First-principles data

Task: estimate the HSE06 result for the (1 1 0) surface of AgCuGa2Se4 in I-4, tetragonal (outermost layer Se, subsurface CuGa, from the bulk band edges).
Answer: EA 4.54 eV

Task: estimate the r²SCAN result for the silicon–vacancy pair moving on the silver sublattice in fcc Ag.
Answer: migration barrier for 3D diffusion 0.41 eV, highest transition state energy for dopant hopping 0.41 eV, Q (diffusion) 1.15 eV, vacancy formation energy (Evf) 0.86 eV and Eb(sol–vac) (attraction positive) 0.12 eV

Q: What does r²SCAN give for the (1 1 1) surface of PdU2S4 in Fdd2, orthorhombic (outermost layer a half-occupied layer of U, subsurface PdS)?
A: The work function φ is 3.71 eV.

Q: What does HSE06 give for promethium on the sodium site in NaW2O5(AsO4) in P212121, orthorhombic (remark: further charges may be stable; 4f levels left out)?
A: The trap level Et − Ev (2+/+) is 3.07 eV and the trap depth Ec − Et (2+/+) is 0.15 eV.

Q: What does r²SCAN give for the (1 1 1) surface of cubic Sr2Si in Fm-3m, cubic (outermost layer Sr, subsurface Si, from the bulk band edges)?
A: The EA is 1.87 eV.

Task: estimate the r²SCAN result for a lanthanum vacancy complexed with hafnium on the lanthanum site in hexagonal La2O3 (remark: the host may rearrange around v_La(-1)).
Answer: pairing energy ((Hf_La–V_La)× from Hf_La• + V_La′, energy cost of separating the pair) 0.98 eV

Task: estimate the r²SCAN result for the (1 1 1) surface of L12 ScIn3 (outermost layer ScIn3, subsurface ScIn3).
Answer: work function φ 4.09 eV

Task: estimate the r²SCAN result for the (010) surface of BaBi2O6 in Fddd (ending in BaBi2O6 over BaBi2O6, from the bulk band edges).
Answer: ionization potential (IP) 6.77 eV

Task: estimate the r²SCAN result for YPd2Ge2 in I4/mmm, tetragonal.
Answer: first-neighbor distance r(Ge–Ge) 2.42 Å, Pd–Ge nearest-neighbor distance 2.50 Å and Y–Ge nearest-neighbor distance 3.23 Å

Q: What does HSE06 give for a vacancy of Ge next to interstitial H in zinc-blende SiGe in F-43m (an ordered alloy) (remark: v_Ge–H_i(-2) can rearrange into a lower defect)?
A: The total magnetic moment in charge state -2 is 1 μ_B.

Q: What does r²SCAN give for the (110) surface of B2 ZrCo in Pm-3m (ending in ZrCo over ZrCo)?
A: The surface energy σ is 2.00 J m⁻².

Q: What does r²SCAN+rVV10 with HSE06 band edges give for a hydrogen interstitial in BaLaAuSeS2 in Cmcm, orthorhombic (in the growth environment that most promotes this defect)?
A: The formation energy with the Fermi level at midgap is 1.45 eV.